crystal, space group, case, method, remark, Fermi surface area (both spin channels included) [Å⁻²], average Fermi velocity [×10⁵ m/s], N(E_F) [states/(eV atom)]
YRh5, "P6/mmm, #191", -, RPBE, not checked against measurements; the lattice has imaginary phonons at 295 K in one or more functionals, 41.2, 3.94, 1.33
NbRh, "Pmma, #51", -, RPBE, not checked against measurements; the lattice has imaginary phonons at 295 K in one or more functionals, 37.2, 4.60, 0.904
Ni2VAl, Fm-3m, -, r2SCAN + SOC, not checked against measurements; the lattice has imaginary phonons at 295 K in one or more functionals, 27.4, 2.86, 0.739
ZrNi2Al5, I4/mmm, -, LAK, not checked against measurements, 18.1, 5.90, 0.290
Al2Ti, Cmmm, with the a axis shorter than b, r2SCAN + SOC, not checked against measurements, 16.3, 4.96, 0.363
Mo (molybdenum), -, -, TASK, not checked against measurements, 50.0, 10.1, 0.525
CrB-type scandium monosilicide, "Cmcm, #63", -, GGA-PBEsol, not checked against measurements, 21.1, 4.60, 0.528
theta-CuGa2, P4/mmm, -, HSE, not checked against measurements, 30.4, 14.5, 0.207
LuNi2Si2, "I4/mmm, #139", -, r2SCAN + SOC, not checked against measurements, 31.4, 5.36, 0.634
Cu3Al, Pmmn, with the a axis shorter than b, GGA-PBEsol, not checked against measurements, 40.2, 10.0, 0.327
ScGe (scandium monogermanide), "Cmcm, #63", -, GGA-PBEsol, not checked against measurements, 19.8, 4.81, 0.498
LiIr, "P-6m2, #187", -, LAK, not checked against measurements, 37.5, 8.27, 0.565
tetragonal diplatinum silicide, -, -, RPBE, not checked against measurements, 27.5, 11.3, 0.255
B2 NiAl, Pm-3m, -, LAK, not checked against measurements, 41.9, 7.59, 0.413
AuCd-type MoIr, -, -, r²SCAN, not checked against measurements, 44.7, 6.81, 0.649
Ta, Im-3m, -, LAK, not checked against measurements, 67.3, 6.84, 1.17
L12 PdCu3, -, -, TASK, not checked against measurements, 37.8, 9.28, 0.357
tetragonal dimolybdenum nitride, -, -, GGA-PBEsol, not checked against measurements; the lattice has imaginary phonons at 295 K in one or more functionals, 39.6, 4.46, 0.744
Cu (copper), -, -, LAK, not checked against measurements, 46.4, 11.6, 0.283
A15 triniobium aluminide, "Pm-3n, #223", -, RPBE, not checked against measurements; the lattice has imaginary phonons at 295 K in one or more functionals, 40.4, 2.80, 1.87
C14 ScRu2, -, -, GGA-PBEsol, not checked against measurements, 31.5, 3.33, 1.09
β′-AgCd, -, -, GGA-PBEsol, not checked against measurements; the lattice has imaginary phonons at 295 K in one or more functionals, 34.3, 15.5, 0.252
half-Heusler NiZnSb, -, -, LAK, not checked against measurements, 30.9, 9.22, 0.359
B2 ScRu, "Pm-3m, #221", -, r²SCAN, not checked against measurements, 46.9, 7.67, 0.732